Computed values

With DFT (r2SCAN), we obtain for the Σ3 (11 11 -4)/(1 1 16)[1-10] asymmetric tilt grain boundary in bcc Mo (remark: not checked against measurements) a work of separation of 5.22 J m⁻².

With LAK on r2SCAN geometries, we obtain for an In atom (bonded to 6 O; 3.85 Å from the defect) at interstitial H (charge -1; as H on metal; nearest metals In at 1.8 Å, Zn at 2.0 Å, In at 2.8 Å, In at 2.9 Å and Ga at 2.9 Å) in amorphous In-Ga-Zn-O (In:Ga:Zn = 2:1:1) (remark: such values missed their lab check, which had only other elements; a learned potential made the glass; usually not the lowest form at this charge) a ¹¹⁵In NMR quadrupolar coupling parameter C_Q of 204 MHz.